TaSbO₅ (I4mm) by DFT-LDA (remark: doubtful: it includes the strain energy of another functional's geometry) -> heat of formation -2.12 eV atom⁻¹
Pd12ZnAl3 (P4/mmm) by GGA-PBE -> heat of formation -0.53 eV atom⁻¹